First-principles data

otherwise H-covered 4H-SiC(11-20), reaction SiCl2(g) + CH3* → CH2(SiHCl2)* (insertion in a surface bond) at a surface Si atom, a neighbouring C bears H, 1.07 nm² cell | HSE06-D3(BJ)//r²SCAN+rVV10 with a ωB97M-V cluster correction (remark: not checked against measurements; a higher saddle may lie on the way) | E_a (from the adsorbed state): 2.45 eV | ΔE‡ relative to separated reactants: 1.75 eV | ΔE‡_rev: 3.58 eV | overall barrier height, max(E_j − E_i) over all states i and later states j: 2.45 eV
(CH3)3CNH2* → CH3C(CH2)(CH3)NH2* + H* on Ru(0001) precovered with 11.8 F/nm², 1.02 nm² cell | RPBE//rev-vdW-DF2 (remark: the barrier may be too high, as the path starts above the reactants' lowest state; any barrier to entering the layer is left out) | E_TS relative to the gas-phase reactant: 1.58 eV
(0001) face of alpha-phase Al2O3, hydroxylated to 5.1 terminally bound and 5.1 bridge-bonded OH per nm², Cl atom (in BCl2; bonded to B; one of 2 alike) of reacted BCl3 (split into BCl2 (on O) and Cl (on Al)), coverage 0.73 per nm² | HSE06 ΔSCF on r²SCAN+rVV10 geometries (remark: not checked against measurements; other products may be lower) | Cl 2p3/2 BE shift (reference: Cl attached to B in BCl3 vapor): -2.02 eV
(-111)-oriented monoclinic HfO2 after surface hydroxylation (2.3 × 10¹⁴ terminal and 2.3 × 10¹⁴ bridging OH groups/cm²), surface O atom (bonded to 2 Hf, and to Nb of the adsorbate; 0.6 Å below the adsorbate-free surface's top heavy atom) beside intact adsorbed NbCl5, coverage 0.76 per nm² | PBEsol ΔSCF on r²SCAN+rVV10 geometries (remark: its lab check passed, but had no case like this; a bond of the surface opens) | O 1s core-level binding energy (CLBE, from the surface's pre-adsorption vacuum level, aligned to one measured peak): 536.03 eV | O 1s CLS relative to the substrate component: 0.69 eV